DFT results

chalcopyrite CuBSe2, point defect Cr_B, 1 out of 10
functional: PBEsol+DMFT
largest lasting magnetic moment of any d shell in the paramagnetic regime: 3.648 Bohr magnetons
maximum short-time (τ = 0) d-shell moment: 3.830 Bohr magnetons

ScPd2Ga (Fm-3m), Pb substituting for Ga, 25% Pb
functional: PBEsol+DMFT
largest lasting magnetic moment of any d shell in the paramagnetic regime: 0.000 Bohr magnetons
maximum short-time (τ = 0) d-shell moment: 0.734 Bohr magnetons

NbMnRuIr (F-43m)
functional: PBEsol+DMFT
largest lasting magnetic moment of any d shell in the paramagnetic regime: 3.848 Bohr magnetons
maximum short-time (τ = 0) d-shell moment: 3.963 Bohr magnetons

ScAgCr2O8 (I-4m2)
functional: PBEsol+DMFT
largest lasting magnetic moment of any d shell in the paramagnetic regime: 0.000 Bohr magnetons
maximum short-time (τ = 0) d-shell moment: 1.702 Bohr magnetons

FeMoO4 (F-43m), point defect Ta_Mo, 1 out of 4
functional: PBEsol+DMFT
largest lasting magnetic moment of any d shell in the paramagnetic regime: 4.631 Bohr magnetons
maximum short-time (τ = 0) d-shell moment: 4.669 Bohr magnetons

Ti2NbZn (I4/mmm), neutral Ti-on-Zn antisite, 36-atom cell
functional: PBEsol+DMFT
largest lasting magnetic moment of any d shell in the paramagnetic regime: 0.299 Bohr magnetons
maximum short-time (τ = 0) d-shell moment: 1.772 Bohr magnetons

La2CoPdGe2N2 (P-4m2)
functional: PBEsol+DMFT
largest lasting magnetic moment of any d shell in the paramagnetic regime: 0.223 Bohr magnetons
maximum short-time (τ = 0) d-shell moment: 1.432 Bohr magnetons
mass enhancement m*/m: 1.272

Mn4Fe2GeSi (P-4m2)
functional: PBEsol+DMFT
largest lasting magnetic moment of any d shell in the paramagnetic regime: 2.472 Bohr magnetons
maximum short-time (τ = 0) d-shell moment: 2.871 Bohr magnetons